ScNi2CuBe2 (Cmmm) by r2SCAN => heat of formation -0.36 eV atom⁻¹
AgAlGe2P4 (I-42m, No. 121) by HSE06+D3 => heat of formation -0.14 eV atom⁻¹
LiO2 (R-3m, No. 166) by LDA => heat of formation -1.22 eV atom⁻¹
ZnHf2S4 (Fd-3m, No. 227) by r2SCAN => heat of formation -1.49 eV atom⁻¹
Dy4CrMn3BeB15 (Pm, No. 6) by r2SCAN => heat of formation -0.64 eV atom⁻¹
NiTiO4 (I41md) by r2SCAN+U => heat of formation -1.88 eV atom⁻¹
LaBi3Te6 (C2/m, No. 12) by HSE06 => heat of formation -0.61 eV atom⁻¹
Na11LiAl4F24 (R-3, No. 148) by r2SCAN => heat of formation -3.40 eV atom⁻¹
Ga3AsS3 (Pmn21) by r2SCAN+rVV10 => heat of formation -0.69 eV atom⁻¹
Cd2PI (P41212) by r2SCAN => heat of formation -0.39 eV atom⁻¹
Hf2TiN3 (I4/mmm) by r2SCAN => heat of formation -1.90 eV atom⁻¹
Hf2ZrTa4Nb8 (I4/m, No. 87) by r2SCAN => heat of formation 0.04 eV atom⁻¹